ScNbO4 (C2/m), (110) surface, 11.1 Å film / DFT (LDA) (remark: doubtful: it includes the strain energy of another functional's geometry) / E_surf: 0.87 J m⁻²
NbNiAl2 (P4/mmm), (110) surface, 4.0 Å film / r2SCAN+rVV10 / work function: 4.45 eV